rutile-type zirconium oxide (space group P42/mnm, #136) by PET-MAD-S 1.6 (machine-learned potential) -> Hill-averaged shear modulus GH 86.53 GPa, E_VRH 227.7 GPa, C11 239.8 GPa, C12 191.3 GPa, C13 145.7 GPa, C33 445.4 GPa [measured: ZrO2 (baddeleyite, P21/c): shear modulus = 97 GPa; ZrO2 (phase not stated): Young's modulus = 190 GPa (298 K)]
monoclinic ordered Sn1.5Ge1.5N4 (space group Pm, #6) by SevenNet-l3i5+D3(BJ) (machine-learned potential) -> Hill-averaged shear modulus GH 40.80 GPa, E_VRH 107.6 GPa
tetragonal LiInO2 (lithium indate) (space group P4/nmm, #129) by PBE+D3(BJ) -> Hill-averaged shear modulus GH 44.65 GPa, E_VRH 118.2 GPa, C11 168.3 GPa, C12 55.49 GPa, C13 83.64 GPa, C33 251.8 GPa
orthorhombic AlIn2N3 (space group Immm, #71), on the lattice of Sc2AlN3 by CHGNet 0.3.0 (machine-learned potential) -> Hill-averaged shear modulus GH 68.13 GPa, E_VRH 192.1 GPa, isotropic Poisson ratio (VRH) 0.410, polycrystalline longitudinal sound velocity 7.525 km/s, transverse elastic wave velocity in the polycrystal 2.942 km/s, θD^el 453.4 K